First-principles data

Compound, System, Method, Remark, Result
amorphous HfO2/amorphous SiO2 stack sandwiched between TiN(001) electrodes with 1.7 additional oxygen atoms/nm², "Al on Ti's site (in the electrode's outer plane against the amorphous HfO2; nearest its centre are Al at 0.0 Å, O at 1.9 Å and N at 2.0 Å) in a stack", PBEsol on r²SCAN geometries, atoms' shifts narrowly missed their lab check; one small model of the interface, "initial-state O 1s XPS shift produced by the defect at a single atomic site 1.9 Å from its center -0.14 eV; initial-state N 1s XPS shift produced by the defect at a single atomic site 2.0 Å from its center -0.32 eV; initial-state ΔBE(N 1s) due to the defect (avg. of 3 atoms, lower ΔBE of 2 site types 2.1 Å from defect center) -0.28 eV; initial-state N 1s core-level shift (CLS) in binding energy due to the defect for a single atom at 2.1 Å from its centre (higher in value of 2 inequivalent sites there) -0.24 eV; initial-state Ti 2p XPS shift produced by the defect at a single atomic site 2.9 Å from its center 0.00 eV; initial-state ΔBE(Ti 2p) due to the defect (avg. of 4 atoms, lower ΔBE of 2 site types 3.0 Å from defect center) 0.01 eV"
amorphous SiO2 capped with amorphous Al2O3, "O vacancy (charge +2; 1.2 Å into the amorphous Al2O3 from the interface; nearest its centre are O at 1.7 Å, Al at 1.9 Å and Al at 2.0 Å) in a stack", PBEsol on HSE06 geometries, atoms' shifts narrowly missed their lab check; one small model of the interface; includes a wider rearrangement of the stack, "defect-induced O 1s core-level binding energy shift (initial-state approximation, single atom at 2.6 Å from the defect centre, 2nd highest in value of 3 groups there) 1.33 eV; defect-induced O 1s core-level binding energy shift (initial-state approximation, single atom at 2.6 Å from the defect centre, highest-valued of 3 groups there) 1.98 eV; initial-state O 1s XPS shift produced by the defect at a single atomic site 2.7 Å from its center 0.17 eV; initial-state O 1s XPS shift produced by the defect at a single atomic site 2.8 Å from its center 1.35 eV; initial-state O 1s XPS shift produced by the defect at a single atomic site 3.1 Å from its center 2.07 eV; initial-state Si 2p XPS shift produced by the defect at a single atomic site 3.2 Å from its center 2.16 eV"
layer of (100)-oriented o-Hf0.5Zr0.5O2 with an amorphous Al2O3 underlayer, "interstitial H (charge +1; 1.5 Å into the amorphous Al2O3 from the interface; nearest its centre are H at 0.0 Å, O at 1.0 Å and O at 1.8 Å) in a stack", PBEsol on HSE06 geometries, atoms' shifts narrowly missed their lab check; one small model of the interface; the alloy is an ordered stand-in, "initial-state O 1s XPS shift produced by the defect at a single atomic site 1.0 Å from its center 1.87 eV; initial-state O 1s XPS shift produced by the defect at a single atomic site 1.8 Å from its center 0.79 eV; defect-induced Al 2p BE shift without final-state effects (one atom 2.4 Å from the defect center, lower signed value of the 2 site types there) 0.24 eV; initial-state Al 2p core-level shift (CLS) in binding energy due to the defect for a single atom at 2.4 Å from its centre (higher in value of 2 inequivalent sites there) 0.59 eV; initial-state Al 2p XPS shift produced by the defect at a single atomic site 2.5 Å from its center 0.24 eV; initial-state O 1s XPS shift produced by the defect at a single atomic site 2.6 Å from its center 0.21 eV"
monoclinic HfO2(001) on amorphous SiO2, "O vacancy with added 2 H (charge +2; 0.1 Å into the monoclinic HfO2 from the interface; nearest its centre are O at 1.6 Å, H at 1.6 Å and Hf at 1.8 Å) in a stack", PBEsol on HSE06 geometries, atoms' shifts narrowly missed their lab check; one small model of the interface, initial-state O 1s XPS shift produced by the defect at a single atomic site 3.8 Å from its center 0.76 eV; initial-state O 1s XPS shift produced by the defect at a single atomic site 4.2 Å from its center 0.68 eV; initial-state O 1s XPS shift produced by the defect at a single atomic site 4.3 Å from its center 0.49 eV; initial-state O 1s XPS shift produced by the defect at a single atomic site 4.5 Å from its center 0.57 eV; initial-state Hf 4f XPS shift produced by the defect at a single atomic site 4.8 Å from its center 1.01 eV; initial-state O 1s XPS shift produced by the defect at a single atomic site 5.5 Å from its center 0.35 eV
SiO2 on (111) silicon, "interstitial H (charge +1; 5.1 Å into the amorphous SiO2 from the interface; nearest its centre are H at 0.0 Å, O at 1.0 Å and O at 2.3 Å) in a stack", PBEsol on HSE06 geometries, atoms' shifts narrowly missed their lab check; one small model of the interface, initial-state O 1s XPS shift produced by the defect at a single atomic site 1.0 Å from its center 3.79 eV; initial-state O 1s XPS shift produced by the defect at a single atomic site 2.3 Å from its center 1.09 eV; average initial-state Si 2p BE shift due to the defect for 2 atoms 2.3 Å from its center 1.70 eV; average initial-state O 1s BE shift due to the defect for 2 atoms 2.5 Å from its center 1.28 eV; initial-state O 1s XPS shift produced by the defect at a single atomic site 3.0 Å from its center 0.80 eV; initial-state Si 2p XPS shift produced by the defect at a single atomic site 3.1 Å from its center 0.76 eV
amorphous Al2O3 on amorphous InGaZnO4, "C on O's site with added H (charge +3; 0.3 Å into the amorphous InGaZnO4 from the interface; nearest its centre are H at 0.5 Å, C at 0.6 Å and O at 1.7 Å) in a stack", PBEsol on HSE06 geometries, atoms' shifts narrowly missed their lab check; one small model of the interface; includes a wider rearrangement of the stack; atoms move off their sites; a lower structure may be missing, initial-state O 1s XPS shift produced by the defect at a single atomic site 3.2 Å from its center 0.38 eV; initial-state Al 2p XPS shift produced by the defect at a single atomic site 3.4 Å from its center 1.40 eV; initial-state Ga 2p XPS shift produced by the defect at a single atomic site 3.5 Å from its center 0.54 eV; initial-state O 1s XPS shift produced by the defect at a single atomic site 3.6 Å from its center 0.27 eV; initial-state Al 2p XPS shift produced by the defect at a single atomic site 3.6 Å from its center 0.34 eV
amorphous Al2O3 between Mo(110) electrodes with 6.2 more O per nm², "Mo vacancy (0.3 Å outside the electrode's outer plane; nearest its centre are O at 2.5 Å, O at 2.5 Å and O at 2.6 Å) in a stack", PBEsol on r²SCAN geometries, "atoms' shifts narrowly missed their lab check; one small model of the interface; the stack has a lower, rebuilt form", "defect-induced O 1s BE shift without final-state effects (one atom 2.5 Å from the defect center, lower signed value of the 2 site types there) -1.17 eV; initial-state O 1s core-level shift (CLS) in binding energy due to the defect for a single atom at 2.5 Å from its centre (higher in value of 2 inequivalent sites there) -0.76 eV; initial-state O 1s XPS shift produced by the defect at a single atomic site 2.6 Å from its center -0.27 eV; initial-state Mo 3d XPS shift produced by the defect at a single atomic site 2.6 Å from its center 0.07 eV; defect-induced Mo 3d BE shift without final-state effects (one atom 2.8 Å from the defect center, lower signed value of the 2 site types there) -0.09 eV; initial-state Mo 3d core-level shift (CLS) in binding energy due to the defect for a single atom at 2.8 Å from its centre (higher in value of 2 inequivalent sites there) 0.18 eV"
amorphous InGaZn4O7 capped with amorphous Al2O3, "N on O's site with added H (charge 0; 1.7 Å into the amorphous InGaZn4O7 from the interface; nearest its centre are H at 0.5 Å, N at 0.5 Å and Zn at 2.0 Å) in a stack", PBEsol on HSE06 geometries, atoms' shifts narrowly missed their lab check; one small model of the interface; a lower structure may be missing, initial-state O 1s XPS shift produced by the defect at a single atomic site 3.6 Å from its center 0.00 eV; average initial-state O 1s BE shift due to the defect for 2 atoms 3.7 Å from its center -0.01 eV
monoclinic HfO2(010) between TiN(001) electrodes with 3.7 more O per nm², "Si on Ti's site (0.4 Å outside the electrode's outer plane; nearest its centre are Si at 0.0 Å, O at 1.7 Å and N at 1.8 Å) in a stack", PBEsol on r²SCAN geometries, atoms' shifts narrowly missed their lab check; one small model of the interface, "initial-state O 1s XPS shift produced by the defect at a single atomic site 1.7 Å from its center 0.44 eV; initial-state ΔBE(N 1s) due to the defect (avg. of 2 atoms, lower ΔBE of 2 site types 1.8 Å from defect center) -0.29 eV; initial-state N 1s core-level shift (CLS) in binding energy due to the defect for a single atom at 1.8 Å from its centre (higher in value of 2 inequivalent sites there) -0.10 eV; initial-state N 1s XPS shift produced by the defect at a single atomic site 2.7 Å from its center -0.45 eV; initial-state Ti 2p XPS shift produced by the defect at a single atomic site 2.7 Å from its center -0.17 eV; initial-state N 1s XPS shift produced by the defect at a single atomic site 2.8 Å from its center -0.39 eV"
HfO2/SiO2 on Si(001) (model 2), "Si dangling bond (backed by two Si and one O) (charge +1; 1.0 Å into the Si from the Si/SiO2 interface at the channel's upper face; nearest its centre are Si at 0.0 Å, O at 1.6 Å and Si at 2.3 Å) in a stack", PBEsol on HSE06 geometries, atoms' shifts narrowly missed their lab check; one small model of the interface, initial-state O 1s XPS shift produced by the defect at a single atomic site 4.2 Å from its center 0.29 eV
monoclinic ZrO2(010) between TiN(001) electrodes with 5.5 more O per nm², "Al on N's site (2.0 Å into the monoclinic ZrO2(010) from the electrode's outer plane; nearest its centre are Al at 0.0 Å, O at 1.8 Å and O at 1.8 Å) in a stack", PBEsol on r²SCAN geometries, atoms' shifts narrowly missed their lab check; one small model of the interface; includes a wider rearrangement of the stack; atoms move off their sites, "defect-induced O 1s core-level binding energy shift (initial-state approximation, single atom at 1.8 Å from the defect centre, 3rd highest in value of 3 groups there) 0.13 eV; defect-induced O 1s core-level binding energy shift (initial-state approximation, single atom at 1.8 Å from the defect centre, 2nd highest in value of 3 groups there) 0.21 eV; defect-induced O 1s core-level binding energy shift (initial-state approximation, single atom at 1.8 Å from the defect centre, highest-valued of 3 groups there) 0.29 eV; defect-induced O 1s BE shift without final-state effects (one atom 2.0 Å from the defect center, lower signed value of the 2 site types there) 0.24 eV; initial-state O 1s core-level shift (CLS) in binding energy due to the defect for a single atom at 2.0 Å from its centre (higher in value of 2 inequivalent sites there) 1.05 eV; initial-state O 1s XPS shift produced by the defect at a single atomic site 2.1 Å from its center 0.38 eV"
SiO2/4H-SiC(1-100) stack, "interstitial H (charge -1; 0.6 Å into the amorphous SiO2 from the interface; nearest its centre are H at 0.0 Å, O at 1.0 Å and C at 1.9 Å) in a stack", PBEsol on HSE06 geometries, "atoms' shifts narrowly missed their lab check; one small model of the interface; the H stays a proton, with its electrons on the stack's own atoms", "initial-state O 1s XPS shift produced by the defect at a single atomic site 2.9 Å from its center -0.65 eV; initial-state Si 2p binding-energy shift caused by the defect (one atom 3.1 Å from the defect's centre, the 4th highest in value of 4 sorts there) -0.93 eV; defect-induced Si 2p core-level binding energy shift (initial-state approximation, single atom at 3.1 Å from the defect centre, 3rd highest in value of 4 groups there) -0.76 eV; defect-induced Si 2p core-level binding energy shift (initial-state approximation, single atom at 3.1 Å from the defect centre, 2nd highest in value of 4 groups there) -0.55 eV; defect-induced Si 2p core-level binding energy shift (initial-state approximation, single atom at 3.1 Å from the defect centre, highest-valued of 4 groups there) -0.40 eV; initial-state C 1s XPS shift produced by the defect at a single atomic site 3.2 Å from its center -0.38 eV"
Si4O5N2 on (001) silicon, "N vacancy (charge +1; 3.0 Å into the amorphous Si4O5N2 from the interface; nearest its centre are O at 0.1 Å, Si at 1.8 Å and Si at 1.8 Å) in a stack", PBEsol on HSE06 geometries, atoms' shifts narrowly missed their lab check; one small model of the interface; atoms move off their sites, "initial-state O 1s XPS shift produced by the defect at a single atomic site 0.1 Å from its center 2.94 eV; defect-induced Si 2p core-level binding energy shift (initial-state approximation, single atom at 1.8 Å from the defect centre, 3rd highest in value of 3 groups there) 1.07 eV; defect-induced Si 2p core-level binding energy shift (initial-state approximation, single atom at 1.8 Å from the defect centre, 2nd highest in value of 3 groups there) 1.39 eV; defect-induced Si 2p core-level binding energy shift (initial-state approximation, single atom at 1.8 Å from the defect centre, highest-valued of 3 groups there) 1.49 eV; average initial-state O 1s BE shift due to the defect for 2 atoms 2.6 Å from its center 1.00 eV; initial-state N 1s XPS shift produced by the defect at a single atomic site 2.6 Å from its center 0.95 eV"
amorphous Al2O3 on amorphous In3GaZn2O8, "O vacancy with added 2 H (charge +3; spin moment 1 μB; 1.9 Å into the amorphous In3GaZn2O8 from the interface; nearest its centre are O at 1.1 Å, H at 1.2 Å and H at 1.3 Å) in a stack", PBEsol on HSE06 geometries, atoms' shifts narrowly missed their lab check; one small model of the interface; includes a wider rearrangement of the stack; the passivant doesn't stay bonded at the defect, initial-state O 1s XPS shift produced by the defect at a single atomic site 1.1 Å from its center 1.40 eV; initial-state O 1s XPS shift produced by the defect at a single atomic site 2.0 Å from its center 1.68 eV; initial-state Zn 2p XPS shift produced by the defect at a single atomic site 2.3 Å from its center 0.90 eV; initial-state In 3d XPS shift produced by the defect at a single atomic site 2.6 Å from its center 0.85 eV; initial-state O 1s XPS shift produced by the defect at a single atomic site 2.6 Å from its center 0.53 eV; initial-state O 1s XPS shift produced by the defect at a single atomic site 2.7 Å from its center 0.97 eV
TiN(111)/orthorhombic Hf0.5Zr0.5O2/TiN(111) stack with 5.6 additional O atoms per nm², "La on Hf's site (2.8 Å into the orthorhombic Hf0.5Zr0.5O2 from the electrode's outer plane that the polarization points towards; nearest its centre are La at 0.0 Å, O at 2.2 Å and O at 2.3 Å) in a stack", PBEsol on r²SCAN geometries, atoms' shifts narrowly missed their lab check; one small model of the interface; the oxide has a head-to-head domain wall, initial-state O 1s XPS shift produced by the defect at a single atomic site 3.5 Å from its center -0.11 eV; initial-state Zr 3d XPS shift produced by the defect at a single atomic site 3.5 Å from its center -0.26 eV; initial-state O 1s XPS shift produced by the defect at a single atomic site 3.6 Å from its center -0.09 eV; initial-state Hf 4f XPS shift produced by the defect at a single atomic site 3.7 Å from its center -0.03 eV
Al2O3 on the cation-terminated In0.5Ga0.5As(001) surface, "As vacancy (charge +3; 1.9 Å into the In0.5Ga0.5As from the interface; nearest its centre are H at 1.3 Å, In at 2.5 Å and In at 2.9 Å) in a stack", PBEsol on HSE06 geometries, atoms' shifts narrowly missed their lab check; one small model of the interface; the alloy is an ordered stand-in; includes a wider rearrangement of the stack; a bond of the stack has broken, "initial-state O 1s XPS shift produced by the defect at a single atomic site 3.7 Å from its center 0.96 eV; average initial-state As 3d BE shift due to the defect for 2 atoms 4.0 Å from its center 0.71 eV; initial-state O 1s XPS shift produced by the defect at a single atomic site 4.1 Å from its center 0.53 eV; initial-state As 3d XPS shift produced by the defect at a single atomic site 4.1 Å from its center 0.65 eV; initial-state As 3d XPS shift produced by the defect at a single atomic site 4.2 Å from its center 0.67 eV; defect-induced As 3d BE shift without final-state effects (one atom 4.3 Å from the defect center, lower signed value of the 2 site types there) 0.41 eV"